freestanding (-201)-oriented film of θ-phase Al₂O₃ (C2/m, 6 cation layers thick), indices based on a 11.8 × 2.9 × 5.6 Å unit cell, bare surfaces / r2SCAN on r2SCAN+rVV10 geometries (remark: not checked against measurements) / specific surface energy (mean of both faces) 1.4 J/m² / energy relative to the bulk α (corundum, R-3c) phase 358.3 meV per cation / energy of the crystal that it was cut from relative to the bulk α (corundum, R-3c) phase 54.6 meV per cation / vacuum-level difference ΔE_vac between the two sides (absolute value) 0.00 eV
free-standing (100) slab of polar orthorhombic (Pca21) HfO₂ with 8 cation layers, polar c axis, bare surfaces / PBEsol on r2SCAN+rVV10 geometries (remark: not checked against measurements) / specific surface energy (mean of both faces) 1.6 J/m² / energy difference E − Em (m: bulk monoclinic P21/c phase) 382.8 meV per cation / relative energy of the parent bulk polymorph, referenced to bulk monoclinic P21/c 60.0 meV per cation / vacuum-level difference ΔE_vac between the two sides (absolute value) 0.00 eV
nonpolar o-phase (Pbcn) Hf₀.₅Zr₀.₅O₂ (111) film with 4 layers of metal ions and vacuum on both sides, indices in the a, b, c = 4.9, 5.7, 5.2 Å setting, Hf/Zr alternating plane by plane, adsorbate-free / PBEsol in Quantum ESPRESSO on r2SCAN+rVV10 geometries (remark: not checked against measurements; it may have no barrier to the lower form; only metastable) / specific surface energy (mean of both faces) 1.3 J/m²
free-standing (011) slab of polar orthorhombic (Pca21) ZrO₂ with 6 cation layers, c as polar axis, positive polar surface functionalized with OH⁻ and negative one with H⁺, areal density 1 per 38 Å² each / one-shot HSE06 on r2SCAN+rVV10 orbitals and geometries (remark: not checked against measurements) / specific surface energy (mean of both faces, relative to the crystal and free H2O at 0 K) 1.1 J/m² / ΔE vs. bulk m-phase (P21/c) and free H₂O at 0 K 476.6 meV per cation / relative energy of the parent bulk polymorph, referenced to bulk monoclinic P21/c 62.4 meV per cation